When tungsten substituting for tantalum (W_Ta) (site 1 of 2) in IrTa in Pmma, No. 51 (substitution level 1/12) is calculated with HSEsol, the electronic density of states near the Fermi level (within about 0.4 eV) is 0.553 states/eV per atom.